DFT results

## perovskite SrTiO3 with 1 Ba for Sr in 8 formula units, stress-free
r2SCAN+rVV10 results
remark: not checked against measurements
energy measured from the phase-separated perovskites 0.875 SrTiO3 + 0.125 BaTiO3: 11.6 meV per formula unit